Simulation summary

compound & space group & system & theory & remark & result \\
\hline
TbMn$_{2}$Si$_{2}$ & No. 139 & - & DFT-r2SCAN & - & vibrational Helmholtz energy A$_{vib}$ at 50 K 41 meV per atom; vibrational Helmholtz energy A$_{vib}$ at 100 K 38 meV per atom; vibrational Helmholtz energy A$_{vib}$ at 200 K 24 meV per atom; vibrational Helmholtz energy A$_{vib}$ at 298 K 0.0 meV per atom; vibrational Helmholtz energy A$_{vib}$ at 600 K -114 meV per atom; vibrational Helmholtz energy A$_{vib}$ at 1000 K -325 meV per atom \\
Mn2CoGa & Imm2 & at 600 K & DFT-r2SCAN & metallic, and in good metals electrons carry most of the heat; the lattice part leaves out scattering by electrons, so may be too high & κ$_{L}$ 7.0 W m⁻¹ K⁻¹; isotopically pure lattice thermal conductivity 7.0 W m⁻¹ K⁻¹; lattice thermal conductivity at a grain size of 100 nm 6.1 W m⁻¹ K⁻¹; thermal diffusivity due to phonons 2.3 mm²/s; volumetric heat capacity at constant volume 3.10 MJ/(m³ K); mode-heat-capacity-weighted average anharmonic linewidth as a percentage of frequency 1.7 \\